Q: What does DD-RSH-CAM give for niobium at the yttrium position (NbY) in trigonal yttrium oxide fluoride (remark: a further charge may be stable; the carriers may be the host's own; a charge may not be stable)?
A: The lowest stable charge state q is -4 e.